crystal  symmetry  method  result
Ag2TiV2Te6  C2/m, No. 12  r²SCAN+rVV10  electron occupation of the 5s subshell per tellurium atom 1.8; normalized first moment of the occupied Te 5s projected density of states about E_F -11.41 eV; electron occupation of the 5p subshell per tellurium atom 4.5; normalized first moment of the occupied Te 5p projected density of states about E_F -3.02 eV
CmTlPo2  R-3m, No. 166  r²SCAN+rVV10  Cm 6d PDOS per atom integrated over occupied states 1.9; occupied Cm 6d band center relative to the VBM -3.05 eV; Cm 5f PDOS per atom integrated over occupied states 7.1; occupied Cm 5f band center relative to the VBM -4.09 eV; electron occupation of the 6s subshell per thallium atom 1.9; occupied Tl 6s band centre relative to the VBM -5.47 eV
Cd2InBi5  Cm, No. 8  r²SCAN+rVV10  electron occupation of the 4d subshell per cadmium atom 10; normalized first moment of the occupied Cd 4d projected density of states about E_F -9.24 eV; electron occupation of the 5s subshell per indium atom 1.6; normalized first moment of the occupied In 5s projected density of states about E_F -4.53 eV; electron occupation of the 5p subshell per indium atom 1.8; electron occupation of the 6s subshell per bismuth atom 1.9
Tutton salt Rb2Mn(SO4)2·6H2O  -  r²SCAN+U  electron occupation of the 3p subshell per sulfur atom 1.2; occupied S 3p band centre relative to the VBM -6.99 eV; electron occupation of the 2p subshell per oxygen atom 5.0; occupied O 2p band centre relative to the VBM -4.37 eV